Simulation summary

1. orthorhombic Pt3Si, zinc dopant on a platinum site (site 2 of 2), 1 in 24: DFT (PBEsol) energy of substitution 0.4 eV
2. Cu1 In1 Sc1 (No. 194), yttrium dopant on a scandium site, 1 in 12: r2SCAN+SOC (remark: doubtful: it includes the strain energy of another functional's geometry) energy of substitution 0.0 eV
3. Cu10Sn3 (P63/m), Au substituting for Cu (site 1 of 4), 1 in 20: hybrid DFT (HSE06) energy of substitution -0.1 eV
4. Ga2Al2N3P (R3m), Sc substituting for Al (3-fold site), 1 in 8: r2SCAN+SOC (remark: doubtful: it includes the strain energy of another functional's geometry) energy of substitution -0.9 eV
5. ordered InSe0.5S0.5 (No. 156), tellurium dopant on a selenium site (site 2 of 3), 1 in 9: DFT (LDA) (remark: doubtful: it includes the strain energy of another functional's geometry) energy of substitution 0.6 eV
6. Au1 Pd2 Sc5 (No. 140), zirconium dopant on a scandium site (12-fold site), 1 in 20: SevenNet-l3i5 (machine-learned potential) energy of substitution 0.4 eV
7. Mg1 Pt1 Te1 (No. 216), selenium dopant on a tellurium site, 1 in 8: revTPSS (remark: doubtful: it includes the strain energy of another functional's geometry) energy of substitution 0.3 eV
8. FeAl2 (Fddd), Mn substituting for Fe, 1 in 16: PET-OMat-S+D3(BJ) (machine-learned potential) energy of substitution 0.2 eV
9. Cl1 I1 (No. 8), bromine dopant on a chlorine site (2-fold site), 1 in 16: r2SCAN+D3(BJ) energy of substitution 0.1 eV
10. C1 N2 V1 W2 (No. 187), molybdenum dopant on a tungsten site, 1 in 8: DFT (r2SCAN) energy of substitution -0.2 eV
11. Mg2 O4 Si1 (No. 164), indium dopant on a silicon site, 1 in 6: AM05 (remark: doubtful: it includes the strain energy of another functional's geometry) energy of substitution 7.5 eV
12. Ga4 Hg1 Sb4 Se1 (No. 8), sulfur dopant on an antimony site (site 4 of 4), 1 in 12: hybrid DFT (HSE06) (remark: doubtful) energy of substitution 0.5 eV